Simulation summary

monoclinic HfO2(010) between TiN(001) electrodes, O on N's site (in the electrode's outer plane; nearest its centre are O at 0.0 Å, Ti at 2.1 Å and Ti at 2.1 Å) in a stack / PBEsol on r²SCAN geometries (remark: atoms' shifts narrowly missed their lab check; one small model of the interface; the stack has a lower, rebuilt form) / defect-induced initial-state Ti 2p binding-energy shift averaged over 2 atoms 2.1 Å from the defect center: 0.12 eV / defect-induced initial-state Ti 2p binding-energy shift averaged over 3 atoms 2.2 Å from the defect center: 0.07 eV / defect-induced initial-state N 1s binding-energy shift averaged over 2 atoms 2.9 Å from the defect center (lower-valued of 2 site types at that distance): -0.04 eV / defect-induced N 1s BE shift without final-state effects (mean of 2 atoms 2.9 Å from the defect center, higher signed value of the 2 site types there): 0.04 eV / defect-induced O 1s core-level binding-energy shift without final-state effects, for an individual atom 2.9 Å from the defect centre: 0.07 eV / defect-induced initial-state N 1s binding-energy shift averaged over 3 atoms 3.0 Å from the defect center: 0.04 eV